| Compound | Symmetry | Method | Result |
|---|---|---|---|
| C16H24N2NiO10S2 | P-1 | r²SCAN+rVV10 | zz component of the N electric-field-gradient tensor in its principal axis system 4.03 ×10²¹ V/m²; nitrogen electric field gradient (EFG) asymmetry parameter 0.63; N quadrupolar coupling constant C$_Q$ (absolute value) 1.99 MHz; highest nuclear quadrupole resonance frequency of nitrogen 1.81 MHz; zz component of the Ni electric-field-gradient tensor in its principal axis system 1.66 ×10²¹ V/m²; nickel electric field gradient (EFG) asymmetry parameter 0.17 |
| Na2U3S8 | C2/m | r²SCAN+rVV10 | zz component of the Na electric-field-gradient tensor in its principal axis system 0.41 ×10²¹ V/m²; sodium electric field gradient (EFG) asymmetry parameter 0.70; Na quadrupolar coupling constant C$_Q$ (absolute value) 1.02 MHz; highest nuclear quadrupole resonance frequency of sodium 0.551 MHz |